First-principles data

Mg2SnGeO6 in C2/m, No. 12; rigid-ion Morse (force field) (remark: doubtful: the cell and its end members may not have kept one structure); energy of mixing from MgGeO3 and MgSnO3 in the Cmcm structure 9.105 meV/atom